the Ac-Rh-Sn compound AcRh$_3$Sn$_2$ (No. 191) was studied in r2SCAN meta-GGA, where its spectral extent of optical hyperbolicity equals 0.00 eV and its average imaginary part of the interband relative permittivity (800–2500 nm) equals 30.

BiCu3Cr4O12 (Im-3) was studied in r2SCAN+U, where its DOS effective mass m$_d$* of the conduction band equals 8.0 mₑ, its electron effective density of states (Nc) at 300 K equals 5.7e+20 cm⁻³, its energy of the next same-spin conduction band above the lowest conduction band equals 0.00 eV, its hole effective mass equals 3.7 mₑ, its m*$_{DOS}$,h equals 3.9 mₑ and its N$_v$ at 300 K equals 1.9e+20 cm⁻³.

cervantite (diantimony tetroxide) was studied in r2SCAN shifted to the HSE06 gap, where its refractive index for 589 nm light polarised parallel to the a-axis equals 2.25, its refractive index at 589 nm for light polarized along b equals 2.13 and its refractive index n$_c$ at 589 nm equals 2.24. In experiments on SbO2 (Pna21), the refractive index is 2 (cervantite, at 589 nm, single value listed).

Within r2SCAN meta-GGA, the Sc-Ag-Zn compound Sc$_4$AgZn$_3$ (No. 166) is found to have a B$_0$ of 84 GPa.